Simulation summary

Formula & Symmetry & Case & Method & Result \\
\hline
hP12-tungsten diboride & - & F_B (site 3 of 3), site fraction 1/32 & DFT-PBEsol & substitution energy E_sub 1.83 eV \\
Mo3V3Si2 & No. 155 & Al_Si, site fraction 1/8 & DFT (r2SCAN) & substitution energy E_sub 0.95 eV \\
NiZnMg2O4 & No. 6 & - & TASK & largest atomic spin magnetic moment 1.703 μ_B \\
FeTl3Cl5 & No. 69 & Cd_Tl (9-fold site), site fraction 1/12 & hybrid DFT (HSE06) & calculated E_LUMO − E_HOMO 1.042 eV; total spin magnetic moment of the cell 15 μ_B; largest atomic spin magnetic moment 3.557 μ_B \\